Simulation summary

With rev-vdW-DF2, we obtain for a 2D form of Bi2Te3 (2L, θ = 0°, Te aligned over a deeper Te atom) a VBM depth below vacuum of 5.19 eV. Calculations on a 2D form of WSSe with LDA (remark: doubtful) yield a VBM depth below vacuum of 5.34 eV. With PBE+D3, we obtain for a 2D form of InSe (2L, θ = 180°, Se-over-hollow registry) a VBM depth below vacuum of 5.67 eV. With HSE06, we obtain for a 2D form of Sb2Se2Te (bilayer, parallel stacking, Se over Te) a VBM depth below vacuum of 5.54 eV. With PBE+D3, we obtain for a 2D form of Sb2SeTe2 (180°-twisted bilayer, Se-on-Te stacking) (remark: doubtful) a VBM depth below vacuum of 4.20 eV. Calculations on a sheet of Bi2SSe2 (two layers, parallel, Se over S) with r2SCAN+rVV10 yield a VBM depth below vacuum of 5.82 eV. With PBE+D3(BJ), we obtain for a 2D form of PtO2 (bilayer, parallel stacking, O over O) a VBM depth below vacuum of 6.93 eV. With LDA, we obtain for a 2D form of PtSSe (double layer, interlayer rotation 180°, Se–Se eclipsed across the interface) (remark: doubtful) a VBM depth below vacuum of 6.05 eV. With r²SCAN, we obtain for a 2D form of WTe2 a VBM depth below vacuum of 4.81 eV. With PBE+D3, we obtain for a 2D form of AsSbSe2Te (bilayer, parallel stacking, Se over As) (remark: doubtful) a VBM depth below vacuum of 5.11 eV. With HSE06@PBE, we obtain for a 2D form of WSeTe (180°-twisted bilayer, Te-on-Se stacking) (remark: doubtful) a VBM depth below vacuum of 5.46 eV. With HSE06, we obtain for a sheet of GaSe a VBM depth below vacuum of 6.34 eV.